Crystal & Space group & Case & Theory & Remark & Result \\
\hline
molybdenum(IV) sulfide & - & two-dimensional (2D) nanosheet, bilayer, 0° twist, S at the hollow site & PBE & doubtful & E$_{vac}$ − E$_{CBM}$ 4.14 eV \\
Bi2SeTe2 & - & sheet, two layers, turned 180°, Te over Te & HSE06 & - & E$_{vac}$ − E$_{CBM}$ 4.39 eV \\
In$_2$AlGaO$_6$ & R3, No. 146 & periodic 2/2 multilayer & SevenNet-l3i5 (machine-learned potential) & - & formation energy -1.94 eV/atom \\
LiTaNCl & P$\bar{6}$m2, No. 187 & - & PET-MAD-S 1.6 (machine-learned potential) & - & Voigt–Reuss–Hill shear modulus 37.59 GPa; Hill-averaged Young's modulus 96.87 GPa; elastic tensor component C$_{11}$ 281.8 GPa; elastic tensor component C$_{12}$ 119.6 GPa; elastic tensor component C$_{13}$ 6.31 GPa; elastic tensor component C$_{33}$ 68.11 GPa \\
tungsten disulphide & - & two-dimensional (2D) nanosheet & HSE06 & - & theoretical minimum direct band gap 2.386 eV \\
RuCoZnGe & F-43m & - & PBEsol & - & V/N 12.3 Å³ per atom \\
platinum diselenide & - & two-dimensional (2D) nanosheet, two monolayers stacked with a 180° twist, selenium above deeper-lying selenium & PBE+D3(BJ) & - & bilayer E$_{bind}$ per unit area 0.521 J m⁻² \\
AgAuPdSn & Pmn21 & - & MACE-MPA-0 (machine-learned potential) & - & bulk modulus K 94 GPa \\
TaNbSeSTe$_2$ & P3m1, No. 156 & periodic 1/1 multilayer & r²SCAN+D3(BJ) & doubtful: the average over energy may be far from the value at the Fermi level itself, and can even change the other way & mean density of states in a window of roughly ±0.4 eV centred on E$_F$ 0.693 states/eV per atom \\
TaNbC2 & P-6m2 & - & PW91 & - & theoretical E$_g$ 0.00 eV \\
manganese disulfide & - & two-dimensional (2D) nanosheet & PET-OMat-S (machine-learned potential) & not the ground state; doubtful: it includes the strain energy of another functional's geometry & formation energy -0.59 eV/atom \\
L12 Ni3Pt & Pm-3m & - & PET-OMat-S (machine-learned potential) & - & formation energy -0.07 eV/atom \\